{"compound": "amorphous In-Ga oxide (In:Ga = 1:2)", "system": "O atom (of a hydroxyl; neighbours Ga at 2.03 Å (which has 5 O), Ga at 2.03 Å (5 O), In at 2.15 Å (6 O); H at 0.971 Å; 0.97 Å from the defect) at an O vacancy holding two H (charge +2; as one H on metal and a hydroxyl; the missing O was bonded to 2 In and 1 Ga; nearest metals Ga at 1.9 Å, In at 2.7 Å, Ga at 3.0 Å, Ga at 3.2 Å and In at 3.4 Å)", "method": "HSE06 on r2SCAN geometries", "remark": "such values missed their lab check; a learned potential made the glass", "¹⁷O quadrupolar coupling constant C_Q [MHz]": -6.30, "electric-field-gradient (EFG) asymmetry η": 0.40}
{"compound": "amorphous ternary oxide containing indium and zinc in a mole ratio of 1 to 2", "system": "O atom (bonded to 2 In and 2 Zn; 3.63 Å from the defect) at an O vacancy (charge +2; the missing O was bonded to 4 Zn; nearest metals Zn at 2.0 Å, Zn at 2.4 Å, Zn at 2.8 Å, Zn at 2.8 Å and Zn at 3.1 Å)", "method": "HSE06 on r2SCAN geometries", "remark": "such values missed their lab check; a learned potential made the glass; includes a lasting rearrangement of the glass", "¹⁷O quadrupolar coupling constant C_Q [MHz]": 1.31}
{"compound": "amorphous In-Zn oxide (In:Zn = 5:1)", "system": "O atom (bonded to 4 In at 2.18 to 2.38 Å), defect-free, quenched sample 6", "method": "r2SCAN with semicore states", "remark": "such values missed their lab check; a learned potential made the glass", "¹⁷O quadrupolar coupling constant C_Q [MHz]": -1.95}
{"compound": "amorphous ternary oxide containing gallium and zinc in a mole ratio of 1 to 1", "system": "O atom (bonded to 2 Ga and 1 Zn at 1.81 to 1.95 Å) (the higher in coupling of 2 such), pristine, quenched model 4", "method": "LAK on r2SCAN geometries", "remark": "such values missed their lab check; a learned potential made the glass", "¹⁷O quadrupolar coupling constant C_Q [MHz]": 4.90}
{"compound": "amorphous ternary oxide containing indium and zinc in a mole ratio of 2 to 1", "system": "O atom (bonded to 2 In and 2 Zn; 3.15 Å from the defect) at interstitial H (charge -1; as H on metal; nearest metals Zn at 1.7 Å, In at 2.0 Å, Zn at 2.5 Å, In at 3.1 Å and In at 3.3 Å)", "method": "LAK on r2SCAN geometries", "remark": "such values missed their lab check; a learned potential made the glass; usually not the lowest form at this charge; includes a lasting rearrangement of the glass", "¹⁷O quadrupolar coupling constant C_Q [MHz]": 2.35}
{"compound": "amorphous In-Ga-Zn oxide (In:Ga:Zn = 4:1:1)", "system": "O atom (bonded to 2 In and 1 Zn at 1.98 to 2.11 Å), defect-free, quenched sample 7", "method": "LAK on r2SCAN geometries", "remark": "such values missed their lab check; a learned potential made the glass", "¹⁷O quadrupolar coupling constant C_Q [MHz]": 5.10}
{"compound": "amorphous Ga-Zn oxide (Ga:Zn = 5:1)", "system": "O atom (bonded to 2 Ga and 1 Zn; 3.00 Å from the defect) at an O vacancy with one H 2.1 Å away (charge -1; as H on metal; the missing O was bonded to 3 Ga; the metals nearest to the vacant site are Ga at 1.5 Å, Ga at 1.7 Å, Ga at 2.5 Å, Ga at 3.5 Å and Zn at 3.5 Å)", "method": "LAK on r2SCAN geometries", "remark": "such values missed their lab check; a learned potential made the glass; metals trap two of the electrons", "¹⁷O quadrupolar coupling constant C_Q [MHz]": 2.24}
{"compound": "In-Ga-Zn oxide (amorphous, 1:3:2 metal atomic ratio)", "system": "O atom (bonded to 2 Ga and 1 Zn; 3.67 Å from the defect) at interstitial H (charge -1; as a hydroxyl; nearest metals Zn at 2.6 Å, Zn at 2.7 Å, Ga at 2.7 Å, In at 2.8 Å and Ga at 2.9 Å)", "method": "DFT (r2SCAN)", "remark": "such values missed their lab check; a learned potential made the glass; metals trap two of the electrons, and in HSE06 such forms are almost never as stable as charge +1", "¹⁷O quadrupolar coupling constant C_Q [MHz]": 6.36, "electric-field-gradient (EFG) asymmetry η": 0.49}
{"compound": "amorphous In-Ga-Zn oxide (In:Ga:Zn = 2:1:3)", "system": "O atom (bonded to 1 In, 1 Ga and 1 Zn at 1.81 to 2.07 Å), defect-free, quenched sample 7", "method": "LAK on r2SCAN geometries", "remark": "such values missed their lab check; a learned potential made the glass", "¹⁷O quadrupolar coupling constant C_Q [MHz]": -3.72}
{"compound": "In-Ga-Zn oxide (amorphous, 2:1:2 metal atomic ratio)", "system": "O atom (bonded to 3 In; to 3 In and 1 Zn without the defect; 3.95 Å from the defect) at an O vacancy (charge +2; the missing O was bonded to 3 In; nearest metals In at 2.3 Å, In at 2.4 Å, In at 2.5 Å, Zn at 3.2 Å and In at 3.4 Å)", "method": "DFT (r2SCAN)", "remark": "such values missed their lab check; a learned potential made the glass; includes a lasting rearrangement of the glass", "¹⁷O quadrupolar coupling constant C_Q [MHz]": 3.34, "electric-field-gradient (EFG) asymmetry η": 0.35}
{"compound": "amorphous ternary oxide containing indium and zinc in a mole ratio of 1 to 1", "system": "O atom (neighbours Zn at 1.90 Å (which has 4 O), Zn at 1.99 Å (5 O), In at 2.03 Å (4 O); 3.15 Å from the defect) at an O vacancy holding one H (charge +1; as H on metal; the missing O was bonded to 1 In and 2 Zn; nearest metals Zn at 1.8 Å, Zn at 1.9 Å, In at 2.4 Å, In at 3.4 Å and Zn at 3.5 Å)", "method": "LAK on r2SCAN geometries", "remark": "such values missed their lab check; a learned potential made the glass", "¹⁷O quadrupolar coupling constant C_Q [MHz]": -3.17, "electric-field-gradient (EFG) asymmetry η": 0.75}
{"compound": "In-Ga-Zn oxide (amorphous, 2:3:1 metal atomic ratio)", "system": "O atom (bonded to 3 In and 1 Zn; 3.13 Å from the defect) at an O vacancy (charge 0; the missing O was bonded to 3 In; nearest metals In at 1.8 Å, In at 2.0 Å, In at 2.5 Å, Zn at 3.4 Å and Ga at 3.5 Å)", "method": "LAK on r2SCAN geometries", "remark": "such values missed their lab check; a learned potential made the glass", "¹⁷O quadrupolar coupling constant C_Q [MHz]": 1.26}
{"compound": "amorphous ternary oxide containing indium and gallium in a mole ratio of 2 to 1", "system": "O atom (of a hydroxyl; neighbours Ga at 1.90 Å (which has 5 O), In at 2.19 Å (5 O); H at 0.981 Å; 0.98 Å from the defect) at interstitial H (charge -1; as a hydroxyl; nearest metals Ga at 2.3 Å, Ga at 2.4 Å, In at 2.6 Å, In at 2.8 Å and Ga at 3.0 Å)", "method": "DFT (r2SCAN)", "remark": "such values missed their lab check; a learned potential made the glass; it may ionize in a larger cell; metals trap two of the electrons, and in HSE06 such forms are almost never as stable as charge +1; includes a lasting rearrangement of the glass", "¹⁷O quadrupolar coupling constant C_Q [MHz]": -5.46, "electric-field-gradient (EFG) asymmetry η": 0.79}
{"compound": "amorphous ternary oxide containing indium and zinc in a mole ratio of 1 to 3", "system": "O atom (bonded to 2 In and 1 Zn; 2.70 Å from the defect) at an O vacancy holding one H (charge -1; as H on metal; the missing O was bonded to 3 In and 1 Zn; nearest metals In at 1.6 Å, In at 2.0 Å, Zn at 2.3 Å, In at 2.7 Å and In at 3.6 Å)", "method": "LAK on r2SCAN geometries", "remark": "such values missed their lab check; a learned potential made the glass; it may ionize in a larger cell; metals trap two of the electrons, and in HSE06 such forms are almost never as stable as charge +1; the sign means little, as η is near 1", "¹⁷O quadrupolar coupling constant C_Q [MHz]": -2.80}
{"compound": "In-Ga-Zn oxide (amorphous, 1:2:1 metal atomic ratio)", "system": "O atom (bonded to 1 In and 2 Ga at 1.85 to 2.23 Å), pristine, quenched model 6", "method": "LAK on r2SCAN geometries", "remark": "such values missed their lab check; a learned potential made the glass", "¹⁷O quadrupolar coupling constant C_Q [MHz]": -3.55}
{"compound": "am-Ga2O3", "system": "O atom (bonded to 3 Ga; 3.97 Å from the defect) at an O vacancy (charge +2; the missing O was bonded to 4 Ga; nearest metals Ga at 2.1 Å, Ga at 2.2 Å, Ga at 2.3 Å, Ga at 2.5 Å and Ga at 3.4 Å)", "method": "LAK on r2SCAN geometries", "remark": "such values missed their lab check; a learned potential made the glass", "¹⁷O quadrupolar coupling constant C_Q [MHz]": 4.45}
{"compound": "amorphous In-Ga oxide (In:Ga = 1:5)", "system": "O atom (bonded to 4 Ga; to 3 Ga without the defect; 3.55 Å from the defect) at interstitial H (charge -1; as a hydroxyl; nearest metals Ga at 2.4 Å, Ga at 2.6 Å, Ga at 2.7 Å, Ga at 2.7 Å and Ga at 2.8 Å)", "method": "LAK on r2SCAN geometries", "remark": "such values missed their lab check; a learned potential made the glass; metals trap two of the electrons, and in HSE06 such forms are almost never as stable as charge +1", "¹⁷O quadrupolar coupling constant C_Q [MHz]": -2.57}
{"compound": "amorphous In-Ga-Zn oxide (In:Ga:Zn = 1:4:1)", "system": "O atom (bonded to 3 Ga at 1.85 to 1.99 Å), defect-free, quenched sample 5", "method": "r2SCAN with semicore states", "remark": "such values missed their lab check; a learned potential made the glass", "¹⁷O quadrupolar coupling constant C_Q [MHz]": 4.81}
{"compound": "amorphous ternary oxide containing gallium and zinc in a mole ratio of 2 to 1", "system": "O atom (bonded to 2 Ga and 1 Zn; 3.71 Å from the defect) at interstitial H (charge -1; as a hydroxyl; nearest metals Zn at 2.3 Å, Ga at 2.4 Å, Ga at 2.5 Å, Zn at 2.6 Å and Ga at 3.3 Å)", "method": "DFT (r2SCAN)", "remark": "such values missed their lab check; a learned potential made the glass; it may ionize in a larger cell; metals trap two of the electrons", "¹⁷O quadrupolar coupling constant C_Q [MHz]": 3.96, "electric-field-gradient (EFG) asymmetry η": 0.35}
{"compound": "In-Ga-Zn oxide (amorphous, 3:2:1 metal atomic ratio)", "system": "O atom (of a hydroxyl; neighbours Zn at 2.08 Å (which has 4 O), In at 2.15 Å (6 O), In at 2.32 Å (6 O); H at 0.999 Å; 1.0 Å from the defect) at interstitial H (charge +1; as a hydroxyl; nearest metals In at 2.5 Å, Zn at 2.5 Å, Zn at 2.8 Å, In at 2.9 Å and In at 3.0 Å)", "method": "DFT (r2SCAN)", "remark": "such values missed their lab check; a learned potential made the glass; the sign means little, as η is near 1", "¹⁷O quadrupolar coupling constant C_Q [MHz]": 4.50, "electric-field-gradient (EFG) asymmetry η": 0.96}
{"compound": "amorphous ternary oxide containing indium and gallium in a mole ratio of 1 to 1", "system": "O atom (bonded to 2 In and 1 Ga; to 2 In and 2 Ga without the defect; 1.68 Å from the defect) at interstitial H (charge +1; as a hydroxyl; nearest metals Ga at 2.5 Å, In at 2.7 Å, In at 2.7 Å, Ga at 2.8 Å and In at 3.1 Å)", "method": "LAK on r2SCAN geometries", "remark": "such values missed their lab check; a learned potential made the glass", "¹⁷O quadrupolar coupling constant C_Q [MHz]": 3.02}
{"compound": "amorphous In2O3", "system": "O atom (bonded to 4 In; 2.74 Å from the defect) at an O vacancy with one H 3.8 Å away (charge -1; as H on metal; the missing O was bonded to 3 In; the metals nearest to the vacant site are In at 1.8 Å, In at 1.9 Å, In at 2.2 Å, In at 3.5 Å and In at 3.5 Å)", "method": "DFT (r2SCAN)", "remark": "such values missed their lab check; a learned potential made the glass; it may ionize in a larger cell; metals trap two of the electrons, and in HSE06 such forms are almost never as stable as charge +1", "¹⁷O quadrupolar coupling constant C_Q [MHz]": -2.67, "electric-field-gradient (EFG) asymmetry η": 0.39}
{"compound": "In-Ga-Zn oxide (amorphous, 5:1:6 metal atomic ratio)", "system": "O atom (bonded to 4 Zn; 2.50 Å from the defect) at an O vacancy holding two H (charge 0; as two H on metals; the missing O was bonded to 4 Zn; nearest metals Zn at 1.9 Å, Zn at 1.9 Å, Zn at 1.9 Å, Zn at 2.2 Å and Ga at 3.5 Å)", "method": "LAK on r2SCAN geometries", "remark": "such values missed their lab check; a learned potential made the glass", "¹⁷O quadrupolar coupling constant C_Q [MHz]": 1.32}
{"compound": "amorphous ternary oxide containing indium and zinc in a mole ratio of 1 to 5", "system": "O atom (bonded to 1 In and 3 Zn; 2.89 Å from the defect) at an O vacancy (charge +2; the missing O was bonded to 2 In and 2 Zn; nearest metals Zn at 2.0 Å, In at 2.4 Å, Zn at 2.6 Å, In at 2.9 Å and Zn at 3.3 Å)", "method": "HSE06 on r2SCAN geometries", "remark": "such values missed their lab check; a learned potential made the glass", "¹⁷O quadrupolar coupling constant C_Q [MHz]": -3.37}